DFT results

Calculations on a film of tin(100) on rhodium silicide (110), fit 4 with r2SCAN+rVV10 yield a work of separation of 1.50 J/m², a shortest distance across of 2.67 Å and a contact potential of -1.11 eV.
Calculations on potassium bromide (100) with a HoHg(100) overlayer with r2SCAN+rVV10 with HSE06 band edges (remark: this method failed a lab check: a barrier's change between two metals on one substrate; 4f levels left out) yield an electron barrier of 0.393 eV and a hole barrier of 5.12 eV.
With r2SCAN+rVV10, we obtain for a film of Ti5Te4(100) on PtSn2(110) a work of separation of 0.433 J/m², a shortest distance across of 2.72 Å and a contact potential of -0.684 eV.
Calculations on WSi2 on GaP(110) with r2SCAN with HSE06 band edges (remark: this method failed a lab check: a barrier's change between two contacts on one III–V crystal; this method failed a lab check: a barrier's change between two nitrides or other such compounds on Si or Ge) yield an electron barrier of 1.14 eV and a hole barrier of 1.09 eV.
Calculations on cubic protactinium nitride in Fm-3m, no. 225 with r²SCAN yield a bulk modulus of 234 GPa.
Calculations on the rhombohedral gallium oxide (0001)/Ca2PI(0001) heterojunction with r2SCAN+rVV10 with HSE06 band edges yield a valence offset (film less substrate) of -1.53 eV and a conduction offset (film less substrate) of 0.777 eV.
With r2SCAN+rVV10, we obtain for a film of gallium selenide (0001) (P6_3/mmc) on germanium selenide (100) a work of separation of 0.285 J/m², a shortest distance across of 3.43 Å and an interface dipole of -0.125 eV.
Calculations on the dicalcium stannide (001)/tantalum oxynitride (100) heterojunction with r2SCAN+rVV10 with HSE06 band edges yield a valence offset (film less substrate) of 2.84 eV and a conduction offset (film less substrate) of 0.138 eV.
Calculations on Nb4Sn3 in I4/mmm with r²SCAN yield a volume of 19.6 Å³/atom.
With r2SCAN+rVV10, we obtain for a film of LaRh2(111) on titanium diboride (0001) a work of separation of 4.66 J/m², a shortest distance across of 2.31 Å and a contact potential of -3.20 eV.
With r2SCAN+rVV10 with HSE06 band edges, we obtain for gold(001) in contact with lead tungstate (101) an electron barrier of 2.58 eV.
With r2SCAN+rVV10, we obtain for a film of Sr2PdO3(001) on hexagonal molybdenum ditelluride (0001) a work of separation of 0.420 J/m², a shortest distance across of 3.32 Å and an interface dipole of -1.00 eV.
Calculations on a film of Cu2CdSnTe4(001) on LuNiSb(100) with r2SCAN+rVV10 yield a work of separation of 1.78 J/m², a shortest distance across of 2.58 Å and an interface dipole of 0.627 eV.
With HSE06 + SOC, we obtain for the AlAs0.625Sb0.375–GaAs0.625Sb0.375 heterointerface grown on InP(001) an electron barrier from the first layer into the second of -0.404 eV, a hole barrier from the first layer into the second of -0.482 eV, a calculated first layer's gap of 1.52 eV and a calculated second layer's gap of 0.637 eV.
With r2SCAN+rVV10 with HSE06 band edges, we obtain for strontium pyrotantalate (010) with a platinum(100) overlayer, fit 2 (remark: this method failed a lab check: a barrier's change between two metals on one substrate) an electron barrier of 1.16 eV and a hole barrier of 3.20 eV.
With r2SCAN+rVV10 with HSE06 band edges, we obtain for calcium hexafluoroplatinate (01-12) with a Ru4Si3(010) overlayer (remark: this method failed a lab check: a barrier's change between two metals on one substrate) an electron barrier of 0.924 eV and a hole barrier of 3.72 eV.